Simulation summary

orthorhombic Nb in No. 66, (001) face, t$_{film}$ = 4.8 Å by HSE06 → near-Fermi-level density of states (DOS, window half-width ≈ 0.2 eV) 1.055 states/eV per atom
cubic Ni$_2$B in No. 225, (111) face, t$_{film}$ = 8.3 Å by HSE06 → near-Fermi-level density of states (DOS, window half-width ≈ 0.2 eV) 0.122 states/eV per atom
TiAl in Pmma by PBEsol → near-Fermi-level density of states (DOS, window half-width ≈ 0.2 eV) 1.063 states/eV per atom
HgTl, (110) surface slab, film thickness ~11 Å by PBEsol (remark: doubtful) → near-Fermi-level density of states (DOS, window half-width ≈ 0.2 eV) 0.470 states/eV per atom
tetragonal Ti$_3$Nb$_2$Ru$_5$ in No. 123, (110) face, t$_{film}$ = 4.3 Å by PBEsol (remark: doubtful) → near-Fermi-level density of states (DOS, window half-width ≈ 0.2 eV) 0.679 states/eV per atom
BaCuSn3 in I4mm, (100) surface, 7.3 Å film by PBEsol (remark: doubtful) → near-Fermi-level density of states (DOS, window half-width ≈ 0.2 eV) 0.552 states/eV per atom
tetragonal Y$_8$Al in No. 139 by HSE06 → near-Fermi-level density of states (DOS, window half-width ≈ 0.2 eV) 1.241 states/eV per atom
monoclinic RhIr$_2$Te$_6$ in No. 12 by HSE06 → near-Fermi-level density of states (DOS, window half-width ≈ 0.2 eV) 0.184 states/eV per atom
orthorhombic Ta$_3$Nb$_2$Fe in No. 65, (100) face, t$_{film}$ = 9.0 Å by HSE06 → near-Fermi-level density of states (DOS, window half-width ≈ 0.2 eV) 0.760 states/eV per atom, spin polarization P close to the Fermi level 8.35 %, highest spin magnetic moment among all atomic sites 3.010 Bohr magnetons
monoclinic LaY$_5$As$_6$ in No. 12, (010) face, t$_{film}$ = 12.3 Å by r2SCAN+SOC → near-Fermi-level density of states (DOS, window half-width ≈ 0.2 eV) 0.164 states/eV per atom
cubic MnFeNiGa in No. 216 by TM → near-Fermi-level density of states (DOS, window half-width ≈ 0.2 eV) 0.536 states/eV per atom, mean magnitude of the group velocity on the Fermi surface 1.903 10⁵ m/s, spin polarization P close to the Fermi level 88.12 %, highest spin magnetic moment among all atomic sites 2.767 Bohr magnetons
orthorhombic Cu$_7$Zn$_2$Ga$_2$ in No. 44, (010) face, t$_{film}$ = 16.2 Å by PBEsol → near-Fermi-level density of states (DOS, window half-width ≈ 0.2 eV) 0.291 states/eV per atom
Ti8Si in I4/mmm, (100) surface, 8.6 Å film by WC → near-Fermi-level density of states (DOS, window half-width ≈ 0.2 eV) 1.311 states/eV per atom
perovskite CaNbO$_3$, (100) face, t$_{film}$ = 5.6 Å by r2SCAN → near-Fermi-level density of states (DOS, window half-width ≈ 0.2 eV) 0.412 states/eV per atom
CoAg in P3m1, (11-20) surface, 5.4 Å film by PBEsol → near-Fermi-level density of states (DOS, window half-width ≈ 0.2 eV) 0.762 states/eV per atom, spin polarization P close to the Fermi level -59.00 %, highest spin magnetic moment among all atomic sites 1.844 Bohr magnetons
monoclinic Nb$_8$V$_2$Mo in No. 12, (100) face, t$_{film}$ = 22.6 Å by r2SCAN → near-Fermi-level density of states (DOS, window half-width ≈ 0.2 eV) 1.304 states/eV per atom
BaIrNiAs2 in I-4m2 by PBEsol → near-Fermi-level density of states (DOS, window half-width ≈ 0.2 eV) 0.902 states/eV per atom
monoclinic YNb$_2$O$_6$ in No. 12, (010) face, t$_{film}$ = 3.8 Å by r2SCAN → near-Fermi-level density of states (DOS, window half-width ≈ 0.2 eV) 0.331 states/eV per atom
tetragonal TiW$_2$ in No. 139, (110) face, t$_{film}$ = 11.1 Å by r2SCAN+SOC → near-Fermi-level density of states (DOS, window half-width ≈ 0.2 eV) 0.902 states/eV per atom
rhombohedral Mg$_4$Au$_2$In in No. 166, (10$\bar{1}$1) face, t$_{film}$ = 7.9 Å by r2SCAN+SOC (remark: doubtful) → near-Fermi-level density of states (DOS, window half-width ≈ 0.2 eV) 0.318 states/eV per atom
CrPt3 in P63/mmc, (0001) surface, 11.2 Å film by HSE06 (remark: doubtful: the cells may be in different spin or electronic states, so their differences needn't come from the stated change) → near-Fermi-level density of states (DOS, window half-width ≈ 0.2 eV) 0.590 states/eV per atom, spin polarization P close to the Fermi level 9.13 %, highest spin magnetic moment among all atomic sites 3.706 Bohr magnetons
orthorhombic Nb$_2$TiVO$_8$ in No. 44, (010) face, t$_{film}$ = 10.0 Å by HSE06 (remark: doubtful: a label or description may not fit the structure that was computed) → near-Fermi-level density of states (DOS, window half-width ≈ 0.2 eV) 0.121 states/eV per atom, spin polarization P close to the Fermi level 96.09 %, highest spin magnetic moment among all atomic sites 2.070 Bohr magnetons
tetragonal NbAu$_2$ in No. 139 by OFR2 (remark: doubtful) → near-Fermi-level density of states (DOS, window half-width ≈ 0.2 eV) 0.601 states/eV per atom, mean magnitude of the group velocity on the Fermi surface 6.992 10⁵ m/s
B2 GdAl by r2SCAN+SOC → near-Fermi-level density of states (DOS, window half-width ≈ 0.2 eV) 0.358 states/eV per atom, highest spin magnetic moment among all atomic sites 6.840 Bohr magnetons, maximum absolute m$_{orb}$ over all atomic sites 0.013 Bohr magnetons
monoclinic Mg$_3$Au$_2$Zn$_4$ in No. 12, (010) face, t$_{film}$ = 6.4 Å by HSE06 → near-Fermi-level density of states (DOS, window half-width ≈ 0.2 eV) 0.324 states/eV per atom
hexagonal ThIrAl in No. 189, (10$\bar{1}$0) face, t$_{film}$ = 6.2 Å by r2SCAN → near-Fermi-level density of states (DOS, window half-width ≈ 0.2 eV) 0.652 states/eV per atom
tetragonal ZrInAl$_2$ in No. 119 by OFR2 → near-Fermi-level density of states (DOS, window half-width ≈ 0.2 eV) 0.327 states/eV per atom, mean magnitude of the group velocity on the Fermi surface 6.381 10⁵ m/s
YScAu2Ga2 in P-3m1, (11-20) surface, 6.6 Å film by PBEsol → near-Fermi-level density of states (DOS, window half-width ≈ 0.2 eV) 0.822 states/eV per atom
tetragonal Nb$_3$Ge$_2$ in No. 127, (100) face, t$_{film}$ = 3.4 Å by optB88-vdW → near-Fermi-level density of states (DOS, window half-width ≈ 0.2 eV) 1.129 states/eV per atom
CaNiIn$_2$, (001) surface slab, ≈8 Å thick, In → Al substitution at the outermost In sites by vdW-DF3-opt2 (remark: doubtful) → near-Fermi-level density of states (DOS, window half-width ≈ 0.2 eV) 0.587 states/eV per atom
tetragonal Ag$_8$Sb in No. 139, (100) face, t$_{film}$ = 17.4 Å by r2SCAN → near-Fermi-level density of states (DOS, window half-width ≈ 0.2 eV) 0.312 states/eV per atom
tetragonal LaRuSn$_3$ in No. 107 by r2SCAN → near-Fermi-level density of states (DOS, window half-width ≈ 0.2 eV) 0.405 states/eV per atom